Simulation summary

## TiGeO4, (100) film, about 9 Å thick (on the ordered crystal's own axes), with Nb for the outermost Ti
PBEsol results
DOS within ~0.2 eV of EF: 0.059 states/eV per atom

## FrNa2SbS4 (I-42m)
r2SCAN results
length of lattice vector a: 7.378 angstrom
unit-cell edge length c: 9.076 angstrom

## Nb₂MoZn intermetallic (P4/mmm, #123), (110) slab, 9.2 Å thick layer
HSE06 results
vacuum work function: 4.7 eV

## Pt₂In₃ intermetallic (P-3m1, #164), substitutional Y impurity at the In site (Y_{In}) (11-fold site), sublattice concentration 1/18
SCAN results
DOS within ~0.4 eV of EF: 0.234 states/eV per atom

## thortveitite-type Y₂Si₂O₇, substitutional Pd impurity at the Y site (Pd_{Y}), sublattice concentration 1/6
evGW0@r2SCAN results
remark: doubtful
calculated maximum gap around the Fermi energy: 3.435 eV

## scandium aluminum niobium oxide (Sc₂AlNbO₇) (Cm, #8)
HSE06 results
formation energy from the elements: -3.3 eV per atom

## indium arsenide (InAs), neutral In-site vacancy (V_{In}), 32 atoms/cell
LDA results
remark: doubtful
total magnetization of the cell: 0.458 Bohr magnetons
maximum site-projected spin moment: 0.031 Bohr magnetons

## ordered In₀.₇₅Ga₀.₂₅As (Amm2, #38)
PBEsol results
ΔH_mix relative to InAs (P42/mnm) and GaAs (P42/mnm): 15.38 meV/atom

## tantalum molybdenum nitride (Ta₂MoN₃) (P-62m, #189), (10-10) slab, 13.4 Å thick layer
HSE06 results
calculated band gap: 0.0 eV

## Ag₅In₂Sn₂ intermetallic (P-1, #2), (010) slab, 10.1 Å thick layer
PBEsol results
remark: doubtful
DOS within ~0.2 eV of EF: 0.273 states/eV per atom

## Sr (Im-3m, #229), (111) slab, 5.4 Å thick layer
r2SCAN results
DOS within ~0.2 eV of EF: 1.349 states/eV per atom

## strontium aluminum gallium sulfide (SrAlGaS₄) (I222, #23)
PBEsol results
directionally averaged hole effective mass (harmonic mean): 0.851 m_0
modulus of rigidity (Hill average): 24.64 GPa
aggregate Young's modulus Y (VRH): 61.18 GPa
maximum zone-centre vibrational frequency of the computational cell: 466.2 cm⁻¹
ΔH_mix relative to SrAl₂S₄ (I422) and SrGa₂S₄ (I422): 0.729 meV/atom
Poisson's ratio (Hill): 0.241

## Nb8RhCo2Sb4 (I-42m), neutral Co vacancy, 30-atom cell
r2SCAN results
DOS within ~0.4 eV of EF: 0.724 states/eV per atom

## IrIn₃ intermetallic (Pnma, #62), (010) slab, 12.5 Å thick layer
HSE06 results
DOS within ~0.2 eV of EF: 0.494 states/eV per atom

## calcium nitride (Ca₃N₂) (P-3m1, #164), (10-11) slab, 17.8 Å thick layer
HSE06 results
calculated minimum vertical band gap: 1.746 eV
measured: bulk Ca3N2 (α, anti-bixbyite, Ia-3): band gap 1.55 eV

## Ti2W3N5 (P-6m2), neutral N vacancy (site 3 of 3), 40-atom cell, from the pure elements
SCAN+rVV10 results
remark: doubtful: it includes the strain energy of another functional's geometry
energy of formation: 1.3 eV

## FeCoNi₃ intermetallic (R3m, #160), (11-20) slab, 8.6 Å thick layer
r2SCAN results
total magnetic moment per atom: 1.4 μB/atom

## SrAu3Ge (C2/m), neutral Sr vacancy, 30-atom cell, from the pure elements
r2SCAN results
energy of formation: 3.3 eV

## silver gold chloride (AgAuCl₄), sheet
r2SCAN results
calculated maximum gap around the Fermi energy: 1.108 eV
calculated occupied-unoccupied gap: 1.108 eV

## KCsO₈Cl₂ (R-3m, #166)
PBEsol results
elastic stiffness c44: 9.19 GPa
Poisson's ratio (Hill): 0.335
longitudinal sound velocity vl (polycrystalline): 2.701 km s⁻¹
isotropic aggregate VS: 1.345 km s⁻¹
θD from the mean sound velocity: 174.4 K

## AlTi₂N MAX phase, substitutional Pt impurity at the Al site (Pt_{Al}), 12.5% Pt-doped
r2SCAN results
DOS within ~0.4 eV of EF: 0.425 states/eV per atom

## tin tungsten molybdenum sulfide (SnW₂MoS₈) (P-6m2, #187), substitutional Cl impurity at the S site (Cl_{S}) (site 2 of 4), sublattice concentration 1/24
rVV10 results
DOS within ~0.4 eV of EF: 0.282 states/eV per atom

## barium copper oxide (BaCu₂O₄) (I4₁/a, #88), substitutional S impurity at the O site (S_{O}), sublattice concentration 1/16
SevenNet-0 (machine-learned potential) results
substitution energy: 1.7 eV

## Co3Ag (P-6m2)
EAM (force field) results
cell volume per atom: 13 A^3/atom

## Pt2CuAl3 (P-4m2), neutral Al vacancy (next to 5 Al, 1 Cu and 4 Pt), 24-atom cell, from the pure elements
r2SCAN results
energy of formation: 2.7 eV

## scandium iron selenide (Sc₆FeSe₂) (P-62m, #189), (10-10) slab, 6.3 Å thick layer
r2SCAN results
vacuum work function: 3.1 eV

## Ti₂Ag intermetallic (I4/mmm, #139), substitutional Pd impurity at the Ag site (Pd_{Ag}), sublattice concentration 1/9
HSE06 results
substitution energy: -1.3 eV

## lanthanum scandium bismuth phosphide (La₂Sc₂Bi₂P) (I4/mmm, #139), (100) slab, 4.8 Å thick layer
r2SCAN results
mean nearest-neighbour (NN) spacing: 2.798 angstrom
z_max − z_min of the slab's atomic positions: 3.394 angstrom
closest atom–atom distance: 2.532 angstrom

## SnPb2P2Se6 (P3)
r2SCAN results
theoretical density: 5.652 g/cm3
mean nearest-neighbour (NN) spacing: 2.482 angstrom
length of lattice vector a: 7.368 angstrom
unit-cell edge length c: 6.680 angstrom
average distance from Sn to its 6 nearest neighbors: 3.107 angstrom
average distance from Pb to its 6 nearest neighbors: 3.100 angstrom

## BaO₆Br₂ (C2/c, #15), (010) slab, 8.1 Å thick layer
MACE-MPA-0 (machine-learned potential) results
surface formation energy: 0.3 J/m^2

## hcp Ni (P63/mmc), Ir substituting for Ni, 6.25% Ir
PBEsol+DMFT results
maximum long-time d-shell magnetic moment in the paramagnetic phase: 0.359 Bohr magnetons
max. d-shell μ_inst: 1.047 Bohr magnetons

## La10In3Sb3 (P-62m), neutral In vacancy, 32-atom cell
r2SCAN results
mean outward relaxation of the nearest neighbours around the defect: 0.024 angstrom
largest host-atom relaxation distance: 0.109 angstrom